Calculated properties

Compound; Space group; Case; Method; Remark; Volume per atom [Å3/atom]
Cu2BeBr2Cl2; Fmm2, No. 42; -; DFT-r2SCAN; -; 21.9
CuAg2SnSe4; I-4; -; DFT-PBEsol; -; 24.7
LaAuZn2Sn; Imm2; -; PET-OMat-S (machine-learned potential); -; 22.4
Cd2Ni3W; P4/mmm, No. 123; -; DFT-r2SCAN; -; 14.1
AlCuV; P4/nmm, No. 129; -; DFT-PBEsol; -; 13.1
PdPt2Co; P4/mmm, No. 123; -; r2SCAN+rVV10; -; 14.0
Zn6Au3CdRh2; I4mm, No. 107; -; r2SCAN+SOC; -; 15.1
PtV3N; Pm-3m, No. 221; -; DFT-r2SCAN; -; 12.0
Sc6Al2CN; Fm-3m; -2.4% uniaxial strain along [111]; DFT-r2SCAN; -; 17.4
PbSiGe6; I-4, No. 82; -; SevenNet-l3i5 (machine-learned potential); -; 25.2
BiAu2In; P1, No. 1; -; DFT-HSE06; doubtful: it relaxed to a cell whose proportions differ from the given one's by over 8%; 22.9
Cs2K2BeBi2; R3m; -; PET-OMat-S (machine-learned potential); -; 49.6
AgPtTi; I4mm, No. 107; -; MACE-MPA-0 (machine-learned potential); -; 16.5
GaInNAs; R3m, No. 160; -; DFT-HSE06; -; 19.0
SrBa; Pm-3m, No. 221; -; DFT-HSE06; -; 62.0
Al3CuHf3Si2; P-62m, No. 189; -; SCAN+rVV10; -; 15.8